DFT results

According to r2SCAN+rVV10, Tl2CsBr2Cl (space group I4/mmm) has a quadrupole coupling size (Cl) of 6.20 MHz and a highest NQR line (Cl) of 3.10 MHz.
According to r2SCAN+U+rVV10, WK2Br4Cl2 (space group C2/m) has a distance to the next valence band of its spin of 0.22 eV.
According to r2SCAN, Cr2Co3Ir3 (space group P-6m2) has a permittivity at 633 nm (ε1) of -0.76 and a permittivity at 633 nm (ε2) of 47.
At the r2SCAN+rVV10 level, C2H12F6N2O6P2U2 (space group P-1) shows an elastic constant (C44) of 23.7 GPa, an elastic constant (C55) of 11.3 GPa, an elastic constant (C66) of 25.5 GPa, an elastic constant (C14) of -6.9 GPa, an elastic constant (C15) of 7.0 GPa and an elastic constant (C16) of -6.5 GPa.
According to r2SCAN, Ru4Hf3Sb (space group R-3m) has a formation energy of -0.7 eV/atom.
At the r2SCAN level, PtRh2La2Si3 (space group Amm2) shows a mean interband ε2 from 800 to 2500 nm of 34.
According to r2SCAN, CuRh9Cr2 (space group P4/mmm) has a net magnetic moment of 0.0 μB/atom.
At the r2SCAN+rVV10 level, EuRb4I6 (space group R-3c) shows a nearest neighbours (Eu–I) of 3.22 Å and a nearest neighbours (Rb–I) of 3.62 Å.
At the r2SCAN level, HfBaN2 (space group I-42d) shows an electron density of states mass of 4.4 m_e, an effective density of conduction states at 300 K of 2.3e+20 per cm³, a distance to the next conduction band of 0.02 eV, a hole mass of 0.88 m_e, a hole density of states mass of 1.4 m_e and an effective density of valence states at 300 K of 4.4e+19 per cm³.
At the r2SCAN level, Sc5BTe4 (space group I4/m) shows a plasma frequency of 2.12 eV, a rms Fermi velocity of 3.63 ×10⁵ m/s, a resistivity times mean free path of 44.0 ×10⁻¹⁶ Ω m², a lowest plasma frequency of 1.31 eV, a highest plasma frequency of 3.18 eV and a resistivity times mean free path along best axis of 21.8 ×10⁻¹⁶ Ω m².
According to HSE06, BiNa2KBr6 (space group R3) has a theoretical band gap of 4.5 eV.
At the r2SCAN level, Zr6C4Sb (space group Cmcm) shows a plasma frequency of 2.52 eV, a rms Fermi velocity of 4.47 ×10⁵ m/s, a resistivity times mean free path of 35.7 ×10⁻¹⁶ Ω m², a lowest plasma frequency of 1.63 eV, a highest plasma frequency of 3.00 eV and a resistivity times mean free path along best axis of 23.7 ×10⁻¹⁶ Ω m².
According to r2SCAN, In4IrRuSr2 (space group Amm2) has a states at the Fermi level of 0.56 per eV per atom.
At the r2SCAN level, Cd3NaCs4F12 (space group Im-3m) shows a nearest neighbours (Cd–F) of 2.14 Å, a nearest neighbours (Na–F) of 2.33 Å and a nearest neighbours (Cs–F) of 3.16 Å.
At the r2SCAN level, Ta6NbIr (space group Cmmm) shows an elastic constant (C11) of 322 GPa, an elastic constant (C12) of 169 GPa, an elastic constant (C13) of 171 GPa, an elastic constant (C22) of 308 GPa, an elastic constant (C23) of 195 GPa and an elastic constant (C33) of 277 GPa.
At the r2SCAN shifted to the HSE06 gap level, Ac3Ta2O2N5 (space group I4/mmm) shows a refractive index at 589 nm (across c) of 3.01 and a refractive index at 589 nm (along c) of 2.75.